Cd3Mg2S4Se (space group R3m) by DFT (PBEsol) (remark: without LO-TO splitting) -> maximum zone-center phonon frequency (no LO-TO splitting) 366 cm^-1